We ran DD-r²SCANH on the Bi_Cd defect in Cu2CdSiS4 [I-42m] (1 in 5) and found that its calculated maximum bandgap in the neighbourhood of the Fermi energy is 1.583 eV, its calculated HOMO-LUMO energy gap ΔEHL is 1.583 eV, its cell spin magnetic moment is 1 μ_B and its highest spin magnetic moment among all atomic sites is 0.330 μ_B. As measured, undoped Cu2CdSiS4 (wurtz-stannite, Pmn21) has a band gap of 2.45 eV (300 K, indirect).